stannite Cu2ZnSiTe4 (I-42m): calculated and measured properties

Band gap. Calculations give 0.67 eV with mBJ, 1.42 eV with B3PW91, 1.21 eV with DD-RSH-CAM, 0.18 eV with DFT-LDA, 0.50 eV with r²SCAN, 0.91 eV with GLLB-SC, 0.20 eV with GGA-PBEsol, 0.35 eV with r2SCAN+D4+SOC, 0.15 eV with GGA-PBE, 1.04 eV with HSE, 1.11 eV with GW (G0W0@HSE06), 0.96 eV with GW (G0W0@r2SCAN), 0.43 eV with SCAN+rVV10 and 1.83 eV with revPBE0. In the lab it is 1.47 eV (stannite, 300 K, direct).

Density. Calculations give 5.71 g/cm³ with r²SCAN, 5.84 g/cm³ with HSEsol, 5.806 g/cm³ with GGA-PBEsol, 5.72 g/cm³ with r2SCANh, 5.8 g/cm³ with r2SCAN+rVV10 and 5.64 g/cm³ with HSE. Experiment gives 5.77 g/cm³ (stannite, 300 K, X-ray).

Lattice constant a. Calculations give 5.949 Å with GGA-PBEsol, 5.978 Å with r²SCAN and 5.993 Å with HSE. Measurements give 5.972 Å (stannite, 300 K).

Lattice constant c. Calculations give 11.9 Å with r²SCAN, 11.81 Å with GGA-PBEsol and 11.97 Å with HSE. Experiment gives 11.78 Å (tetragonal) and 11.797 Å (stannite, 300 K).